Simulation summary

Crystal; Space group; System; Theory; Remark; Result
Th3N4; No. 166; -; r2SCAN + SOC; -; n_i at 900 K 1.3e+16 per cm³
GaInS3; No. 36; at T = 300 K; r2SCAN+rVV10; -; "κ_ph 5.6 W m-1 K-1; isotopically pure lattice thermal conductivity 5.6 W m-1 K-1; phonon thermal conductivity for a grain size of 100 nm 2.8 W m-1 K-1; lattice thermal diffusivity 3.3 mm²/s; C_V/V 1.68 MJ/(m³ K); heat-capacity-weighted phonon–phonon linewidth in per cent of frequency 2.0"
SnSrBa; No. 62; holes; HSE06 + SOC; -; "Seebeck coefficient α for a doping density of 1e+18/cm³ at 900 K -63 μV K⁻¹; Seebeck coefficient α for a doping density of 1e+19/cm³ at 900 K 75 μV K⁻¹; Seebeck coefficient α for a doping density of 1e+20/cm³ at 900 K 184 μV K⁻¹; Seebeck coefficient α for a doping density of 1e+21/cm³ at 900 K 54 μV K⁻¹"
AgTbTe2; No. 113; -; r2SCAN+rVV10; -; "avg. on-site spring constant k of Ag 33 N/m; avg. on-site spring constant k of Tb 99 N/m; avg. on-site spring constant k of Te 94 N/m"
ZnSrOS; No. 186; -; DFT-r2SCAN; without LO-TO splitting; ω_max(Γ) 618 cm⁻¹
ScAl7N8; Cm; -; DFT-r2SCAN; -; "Fröhlich α for holes 2.2; Frohlich parameter (electron) 0.69"
MgF2; I41/amd; -; DFT-r2SCAN; -; "√⟨u_c²⟩ of Mg at 298 K 0.084 Å; rms displacement of Mg perpendicular to c at 298 K 0.081 Å; √⟨u_c²⟩ of F at 298 K 0.094 Å; rms displacement of F perpendicular to c at 298 K 0.105 Å"
Y4C5; Pbam; Y 3d core level, reference: yttrium, in space group 194; DFT-r2SCAN; -; "core-level binding energy referenced to the Fermi level 155.48 eV; core-level shift -0.32 eV; initial-state contribution to the binding energy shift -0.84 eV; final-state screening contribution to the chemical shift 0.52 eV"